r2SCAN with independent particles and HSE06's gap, at long wavelengths predicts that huntite-type YGa3(BO3)4 (R32) has a long-wave birefringence by independent particles of 0.060 and a long-wave refractive index by independent particles of 1.77. r2SCAN+rVV10 with independent particles and HSE06's gap, at long wavelengths predicts that orthorhombic Rb$_2$LiNbSe$_4$ (Fddd) has a long-wave birefringence by independent particles of 0.079 and a long-wave refractive index by independent particles of 2.19. r2SCAN with independent particles and HSE06's gap, at long wavelengths gives CuAlSeS (I212121) a long-wave birefringence by independent particles of 0.006 and a long-wave refractive index by independent particles of 2.45. r2SCAN+rVV10 with independent particles and HSE06's gap, at long wavelengths gives corundum-type In$_2$S$_3$ a long-wave birefringence by independent particles of 0.028 and a long-wave refractive index by independent particles of 2.74. In the lab, In2S3 (γ, P-3m1) shows a refractive index of 2.84 (300 K, Sb-doped). r2SCAN with independent particles and HSE06's gap, at long wavelengths predicts that CaSnO3 (Pnma) has a long-wave birefringence by independent particles of 0.011 and a long-wave refractive index by independent particles of 1.91. r2SCAN+rVV10 with independent particles and HSE06's gap, at long wavelengths predicts that orthorhombic Cs$_2$LiNbS$_4$ (Fddd) has a long-wave birefringence by independent particles of 0.058 and a long-wave refractive index by independent particles of 2.04. r2SCAN+rVV10 with independent particles and HSE06's gap, at long wavelengths gives trigonal InSiS$_3$ (P$\bar{3}$1m) a long-wave birefringence by independent particles of 0.193 and a long-wave refractive index by independent particles of 2.54. r2SCAN with independent particles and HSE06's gap, at long wavelengths gives monoclinic Cd$_2$Zn$_2$TeSe$_3$ (C2) a long-wave birefringence by independent particles of 0.025 and a long-wave refractive index by independent particles of 2.55. r2SCAN with independent particles and HSE06's gap, at long wavelengths predicts that tetragonal LiInTe$_2$ (I$\bar{4}$2d) has a long-wave birefringence by independent particles of 0.003 and a long-wave refractive index by independent particles of 2.58. r2SCAN with independent particles and HSE06's gap, at long wavelengths gives ZnO a long-wave birefringence by independent particles of 0.009 and a long-wave refractive index by independent particles of 1.95. In the lab, ZnO (P63mc) shows a size of the birefringence of 0.016 (zincite, at 589 nm, uniaxial positive) and a refractive index of 2.02. r2SCAN with independent particles and HSE06's gap, at long wavelengths predicts that orthorhombic Mg$_2$ZnTe$_3$ (Cmc2$_1$) has a long-wave birefringence by independent particles of 0.021 and a long-wave refractive index by independent particles of 2.41. r2SCAN with independent particles and HSE06's gap, at long wavelengths predicts that BIBO (BiB$_3$O$_6$) has a long-wave birefringence by independent particles of 0.112 and a long-wave refractive index by independent particles of 1.77. In the lab, BiB3O6 (C2) shows a refractive index of 1.7806 (at 589 nm, least principal value). r2SCAN+U with independent particles and r2SCAN+U's gap, at long wavelengths gives Li7W5O16 (P1) a long-wave birefringence by independent particles of 0.139 and a long-wave refractive index by independent particles of 2.25. r2SCAN with independent particles and HSE06's gap, at long wavelengths gives monoclinic Ga$_2$S$_5$ (C2/m) a long-wave birefringence by independent particles of 0.862 and a long-wave refractive index by independent particles of 2.85.